Computed values

PBEsol predicts that tetragonal HfCuSi2 in P4/nmm has a near-Fermi-level density of states (DOS, window half-width ≈ 0.2 eV) of 0.405 states/eV per atom.
HSE06 gives tetragonal Ti2Pt2Pd(100) in P4/mbm (d_slab = 7.3 Å) a near-Fermi-level density of states (DOS, window half-width ≈ 0.2 eV) of 0.582 states/eV per atom.